DFT results

With r2SCAN meta-GGA, we obtain for a Zn atom (bonded to 3 O; to 4 O without the defect; 1.61 Å from the defect) at an O vacancy (charge 0; the missing O was bonded to 2 In and 1 Zn; nearest metals Zn at 1.6 Å, In at 1.9 Å, In at 2.3 Å, Zn at 2.7 Å and Zn at 3.1 Å) in a-In-Zn-O (cation ratio In:Zn = 1:3) (remark: not checked against measurements; a learned potential made the glass; it may ionize in a larger cell; with the core hole its sign may differ) a ΔE_B(Zn 1s, initial state) with respect to the pristine-film Zn average of 0.53 eV and a change in the atom's initial-state Zn 1s binding energy on introducing the defect of 0.96 eV.

With r2SCAN meta-GGA, we obtain for a Zn atom (bonded to 4 O; 3.76 Å from the defect) at interstitial H (charge +1; as a hydroxyl; nearest metals Ga at 2.2 Å, Zn at 2.3 Å, Zn at 2.4 Å, In at 3.1 Å and Ga at 3.1 Å) in low-density amorphous InGaZnO₄ (4.75 g/cm³) (remark: not checked against measurements; a learned potential made the glass; includes a lasting rearrangement of the glass; without the cell's charged background, about 0.2 eV higher per unit of positive charge; with the core hole its sign may differ) a ΔE_B(Zn 1s, initial state) with respect to the pristine-film Zn average of 0.22 eV and a change in the atom's initial-state Zn 1s binding energy on introducing the defect of 0.00 eV.

Calculations on a Zn atom (bonded to 5 O; 2.85 Å from the defect) at interstitial H (charge -1; as H on metal; nearest metals Zn at 1.8 Å, In at 1.8 Å, Ga at 2.6 Å, Zn at 2.9 Å and Zn at 3.0 Å) in a-InGaZnO (In:Ga:Zn = 1:3:2) with r2SCAN meta-GGA (remark: not checked against measurements; a learned potential made the glass; usually not the lowest form at this charge; without the cell's charged background, about 0.2 eV higher per unit of positive charge; with the core hole its sign may differ) yield a ΔE_B(Zn 1s, initial state) with respect to the pristine-film Zn average of -0.29 eV and a change in the atom's initial-state Zn 1s binding energy on introducing the defect of -0.02 eV.

With r2SCAN meta-GGA, we obtain for a Zn atom (neighbours O at 1.91, 1.98, 1.98 and 2.34 Å; nearest metal Zn at 3.05 Å) in a-InGaZnO (In:Ga:Zn = 5:1:6) (undefected host, quenched structure no. 2) (remark: not checked against measurements; a learned potential made the glass) a ΔE_B(Zn 1s, initial state) with respect to the pristine-film Zn average of 0.32 eV.

With r2SCAN meta-GGA, we obtain for a Zn atom (bonded to 4 O; 3.96 Å from the defect) at interstitial H (charge +1; as a hydroxyl; nearest metals Ga at 2.4 Å, Zn at 2.5 Å, Zn at 2.6 Å, Zn at 2.8 Å and Ga at 2.9 Å) in amorphous In-Ga-Zn oxide (In:Ga:Zn = 1:1:2) (remark: not checked against measurements; a learned potential made the glass; without the cell's charged background, about 0.2 eV higher per unit of positive charge; with the core hole its sign may differ) a ΔE_B(Zn 1s, initial state) with respect to the pristine-film Zn average of 0.16 eV and a change in the atom's initial-state Zn 1s binding energy on introducing the defect of -0.03 eV.

Calculations on a Zn atom (bonded to 4 O; 3.43 Å from the defect) at an O vacancy holding one H (charge +1; as H on metal; the missing O was bonded to 2 In and 2 Zn; nearest metals In at 2.1 Å, Zn at 2.2 Å, Zn at 2.6 Å, In at 2.6 Å and Zn at 3.3 Å) in amorphous In-Zn oxide (In:Zn = 2:1) with r2SCAN meta-GGA (remark: not checked against measurements; a learned potential made the glass; without the cell's charged background, about 0.2 eV higher per unit of positive charge; with the core hole its sign may differ) yield a ΔE_B(Zn 1s, initial state) with respect to the pristine-film Zn average of 0.27 eV and a change in the atom's initial-state Zn 1s binding energy on introducing the defect of -0.05 eV.

Calculations on a Zn atom (bonded to 5 O; 3.50 Å from the defect) at an O vacancy holding one H (charge +1; as H on metal; the missing O was bonded to 1 In, 1 Ga and 1 Zn; nearest metals Ga at 1.9 Å, Zn at 2.3 Å, In at 2.6 Å, Zn at 3.0 Å and In at 3.5 Å) in amorphous In-Ga-Zn oxide (In:Ga:Zn = 4:2:3) with r2SCAN meta-GGA (remark: not checked against measurements; a learned potential made the glass; without the cell's charged background, about 0.2 eV higher per unit of positive charge; with the core hole its sign may differ) yield a ΔE_B(Zn 1s, initial state) with respect to the pristine-film Zn average of 0.10 eV and a change in the atom's initial-state Zn 1s binding energy on introducing the defect of 0.10 eV.

With r2SCAN meta-GGA, we obtain for a Zn atom (bonded to 4 O; 3.34 Å from the defect) at an O vacancy holding one H (charge -1; as H on metal; the missing O was bonded to 2 Ga and 1 Zn; nearest metals Zn at 1.6 Å, Ga at 1.8 Å, Zn at 3.0 Å, Ga at 3.2 Å and Zn at 3.3 Å) in a-Ga-Zn-O (cation ratio Ga:Zn = 1:2) (remark: not checked against measurements; a learned potential made the glass; metals trap two of the electrons, and in HSE06 such forms are almost never as stable as charge +1; without the cell's charged background, about 0.2 eV higher per unit of positive charge; with the core hole its sign may differ) a ΔE_B(Zn 1s, initial state) with respect to the pristine-film Zn average of 0.19 eV and a change in the atom's initial-state Zn 1s binding energy on introducing the defect of -0.10 eV.

Calculations on a Zn atom (bonded to 3 O; 2.81 Å from the defect) at an O vacancy (charge 0; the missing O was bonded to 1 Ga and 2 Zn; nearest metals Ga at 1.6 Å, Zn at 1.7 Å, Zn at 2.4 Å, Zn at 2.8 Å and Zn at 2.8 Å) in a-Ga-Zn-O (cation ratio Ga:Zn = 1:5) with r2SCAN meta-GGA (remark: not checked against measurements; a learned potential made the glass; with the core hole its sign may differ) yield a ΔE_B(Zn 1s, initial state) with respect to the pristine-film Zn average of 1.34 eV and a change in the atom's initial-state Zn 1s binding energy on introducing the defect of 0.09 eV.

With r2SCAN meta-GGA, we obtain for a Zn atom (bonded to 5 O; 2.74 Å from the defect) at interstitial H (charge -1; as a hydroxyl; nearest metals In at 2.5 Å, Zn at 2.7 Å, In at 2.8 Å, In at 2.8 Å and In at 3.1 Å) in a-InGaZnO (In:Ga:Zn = 2:1:3) (remark: not checked against measurements; a learned potential made the glass; it may ionize in a larger cell; metals trap two of the electrons, and in HSE06 such forms are almost never as stable as charge +1; includes a lasting rearrangement of the glass; without the cell's charged background, about 0.2 eV higher per unit of positive charge; with the core hole its sign may differ) a ΔE_B(Zn 1s, initial state) with respect to the pristine-film Zn average of -0.53 eV and a change in the atom's initial-state Zn 1s binding energy on introducing the defect of -0.20 eV.

Calculations on a Zn atom (neighbours O at 1.89, 2.11, 2.15 and 2.15 Å; H at 1.85 Å; nearest metal Ga at 2.89 Å; 1.85 Å from the defect) at an O vacancy holding two H (charge +2; as one H on metal and a hydroxyl; the missing O was bonded to 2 In and 2 Zn; nearest metals Zn at 1.9 Å, In at 2.2 Å, In at 2.2 Å, Zn at 2.6 Å and Zn at 3.5 Å) in a-InGaZnO (In:Ga:Zn = 2:1:1) with r2SCAN meta-GGA (remark: not checked against measurements; a learned potential made the glass; without the cell's charged background, about 0.2 eV higher per unit of positive charge; with the core hole its sign may differ) yield a ΔE_B(Zn 1s, initial state) with respect to the pristine-film Zn average of 0.64 eV and a change in the atom's initial-state Zn 1s binding energy on introducing the defect of 0.75 eV.

With r2SCAN meta-GGA, we obtain for a Zn atom (with a share of the trapped electrons; neighbours O at 1.94 and 2.06 Å; nearest metal Zn at 2.50 Å; 1.07 Å from the defect) at an O vacancy holding one H (charge -1; as H on metal; the missing O was bonded to 4 Zn; nearest metals Zn at 1.1 Å, Zn at 1.6 Å, Zn at 2.2 Å, Zn at 3.2 Å and Zn at 3.3 Å) in a-InGaZnO (In:Ga:Zn = 1:1:4) (remark: not checked against measurements; a learned potential made the glass; metals trap two of the electrons, and in HSE06 such forms are almost never as stable as charge +1; includes a lasting rearrangement of the glass; without the cell's charged background, about 0.2 eV higher per unit of positive charge; with the core hole its sign may differ) a ΔE_B(Zn 1s, initial state) with respect to the pristine-film Zn average of 1.02 eV and a change in the atom's initial-state Zn 1s binding energy on introducing the defect of 1.08 eV.